[DFT (r2SCAN)] polar orthorhombic (Pca2_1) HfO₂, Y on 6.25% of cation sites, Si on 3.12% of cation sites, compensating O vacancies on 1.56% of O sites, mechanically free, single SQS configuration Hf₂₉Y₂SiO₆₃, uniform polarization flip, spacer layers turn polar and polar layers turn into spacers (remark: not checked against measurements; includes an atom's hop to another site; another path to the same state is lower): ferroelectric switching barrier = 70.4 meV per formula unit
[DFT (PBEsol)] iron-doped HfO₂ in the polar Pca2_1 phase, Fe on 6.25% of cation sites with compensating V_O on 1.56% of O sites, no applied stress, one quasirandom Hf₃₀Fe₂O₆₃ supercell, single-domain homogeneous reversal by way of the T phase (P4_2/nmc) (remark: not checked against measurements; the tetragonal structure is distorted): ferroelectric switching barrier = 56.4 meV per formula unit, ΔE(reversed − initial), same dopant site occupancy = 5.6 meV per formula unit, ferroelectric polarization P_s along c, half of the total reversal 2P_s = 50.4 μC cm⁻²